DFT results

formula  symmetry  case  theory  work function φ [eV]  observed
ZrMoN2  No. 187  (11-20) facet, 4.5 Å film  GGA-PBEsol  3.6  -
NiCuZn2  No. 47  (110) facet, 10.4 Å film  GGA-PBEsol  4.8  -
HfTiSe2Te2  No. 10  two-dimensional (2D) nanosheet, 1 layer  PBE+D3(BJ)  4.9  -
NbWSe4  -  two-dimensional (2D) nanosheet  r²SCAN  5.5  -
CuO  No. 131  (101) facet, 10.1 Å film  PBE+D3(BJ)  5.3  CuO (C2/c): work function = 5.34 eV (photoemission)
AgCu2Sn  No. 31  (100) facet, 8.9 Å film  GGA-PBEsol  4.6  -
CoPtSi2  Pmc21  (010) surface, 11.8 Å film  GGA-PBE  4.5  -
FeB-type HfSi  Pnma  (001) surface, 7.8 Å film  r²SCAN  4.1  -
YSb  -  thin (001)-oriented layer, about 12 Å thick, with Sc for the outermost Y  GGA-PBEsol  4.5  -
CoSBr  No. 59  two-dimensional (2D) nanosheet, 4 layers  rev-vdW-DF2  5.9  -
VWCo2Si2  Pmc21  (010) surface, 6.8 Å film  r²SCAN  4.6  -
RuNiSi4  No. 123  (101) facet, 9.5 Å film  r²SCAN  5.1  -